Simulation summary

We ran PBE+U on Li2Ni2SbO6 (C2221, #20) and found that its V/N is 10.8 Å³ per atom.
When In2GaAlP4 (I-4, #82) ((100) biaxial strain, ε = -2%) is calculated with PBEsol, the hole eff. mass (directional harmonic avg.) is 0.226 m_0, the E(ε) − E(0) is 6.535 meV per atom and the average in-plane stress (tensile positive) is -2.326 GPa.